amorphous InGaZnO4 of low density (4.75 g/cm³), In atom (with a share of the trapped electrons; neighbours O at 2.12, 2.14 and 2.19 Å; nearest metal Zn at 2.57 Å; 3.12 Å from the defect) at interstitial H (charge -1; as a hydroxyl; nearest metals Zn at 2.6 Å, In at 2.7 Å, Ga at 2.7 Å, Zn at 2.8 Å and Ga at 2.9 Å) | LAK ΔSCF on r²SCAN geometries (remark: not checked against measurements; a learned potential made the glass; metals trap two of the electrons, and in HSE06 such forms are almost never as stable as charge +1; includes a lasting rearrangement of the glass; without the cell's charged background, about 0.2 eV higher per unit of positive charge) | core-level In 3d binding-energy shift (relative to its element's mean in the defect-free film) -0.31 eV
non-crystalline In$_{2}$O$_{3}$, In atom (neighbours O at 2.09, 2.12, 2.14, 2.17 and 2.20 Å; nearest metal In at 3.09 Å; 2.15 Å from the defect) at an O vacancy (charge +2; the missing O was bonded to 3 In; nearest metals In at 2.2 Å, In at 2.6 Å, In at 2.7 Å, In at 3.4 Å and In at 3.7 Å) | HSE06 ΔSCF on r²SCAN geometries (remark: not checked against measurements; a learned potential made the glass; includes a lasting rearrangement of the glass; without the cell's charged background, about 0.2 eV higher per unit of positive charge) | core-level In 3d binding-energy shift (relative to its element's mean in the defect-free film) 0.75 eV
amorphous SiO$_{2}$ film on amorphous InGaZnO$_{4}$, In atom (bonded to 5 O at 1.98 to 2.43 Å; 3.3 Å from the defect's centre; 0.7 Å into the amorphous SiO2 from the interface) at an O vacancy (charge 0; 1.3 Å into the amorphous InGaZnO4 from the interface) in a stack | PBEsol ΔSCF on HSE06 geometries (remark: atoms' shifts narrowly missed their lab check; one small model of the interface; includes a wider rearrangement of the stack; includes this model's interface dipole) | core-level In 3d binding-energy shift (relative to the mean line inside the amorphous InGaZnO4 without the defect) 0.51 eV | initial-state part of the In 3d shift (relative to the mean line inside the amorphous InGaZnO4 without the defect) 0.27 eV | final-state (screening) part of the In 3d shift (relative to the mean line inside the amorphous InGaZnO4 without the defect) 0.24 eV